r²SCAN run on amorphous phase of InGaZnO4 (270 K/ps quench), O atom (bonded to 1 Ga and 2 Zn; 3.64 Å from the defect) at interstitial H (charge -1; as a hydroxyl; nearest metals Ga at 2.4 Å, In at 2.6 Å, In at 2.6 Å, Zn at 3.0 Å and Ga at 3.2 Å) (remark: such values missed their lab check; a learned potential made the glass; it may ionize in a larger cell; metals trap two of the electrons, and in HSE06 such forms are almost never as stable as charge +1; includes a lasting rearrangement of the glass) finished: quadrupole coupling C_Q of ¹⁷O = -4.36 MHz, field-gradient asymmetry η = 0.82